dissociation of adsorbed Si₂H₆ into 2 adsorbed SiH₃ on Mo(110) at an O precoverage of 10.7 nm⁻², supercell area of 1.12 nm²
functional: optB88-vdW//rev-vdW-DF2
remark: the same calculation in rev-vdW-DF2 missed its lab check on clean surfaces' barriers; the layer rearranges into a higher form than its reference, and a lower one may exist; an adsorbed state may be short-lived; the layer has a lower arrangement that the search missed
reverse activation barrier from the separately adsorbed products: 1.77 eV

dissociation of adsorbed NH₃ into adsorbed NH₂ and H on C₂H₅-precovered Ru(101̄5) (5.9 C₂H₅ per nm²), supercell area of 1.35 nm²
functional: optB88-vdW//rev-vdW-DF2
remark: the same calculation in rev-vdW-DF2 missed its lab check on clean surfaces' barriers; the layer rearranges into a lower form than its reference; the layer has a lower arrangement that the search missed; the layer rearranges into a higher form than its reference, and a lower one may exist; the search may have missed a lower arrangement of the layer
reverse activation barrier from the separately adsorbed products: 1.37 eV

surface reaction SiH₄(ads) + Cl(ads) → SiH₃(ads) + HCl(ads) on Rh(111) bearing 6.0 preadsorbed Cl per nm², supercell area of 1.01 nm²
functional: RPBE//rev-vdW-DF2
remark: a bond is so stretched that an adsorbate may be little more than its pieces; an adsorbed state may be short-lived
reverse activation barrier from the separately adsorbed products: 0.69 eV